Task: estimate the PBEsol on r2SCAN+rVV10 geometries result for the Ruddlesden-Popper phase Ca5Hf4O13 (fully relaxed, space group Cmc2_1, axes of the ideal Ruddlesden-Popper cell with a ≤ b) (remark: not checked against measurements).
Answer: avg. Ca Born effective charge (BEC, aa component) 2.40 e, average Born dynamical charge of Ca along b 2.40 e, mean Ca Born charge Z* parallel to the c axis 2.44 e, avg. Hf Born effective charge (BEC, aa component) 5.59 e, average Born dynamical charge of Hf along b 5.59 e and mean Hf Born charge Z* parallel to the c axis 5.31 e